DFT results

cubic indium oxide, N_O-Mo_In pair, C1 geometry, q = +2
functional: HSE06 at r2SCAN's lattice
N–Mo bond length at the defect: 1.730 Å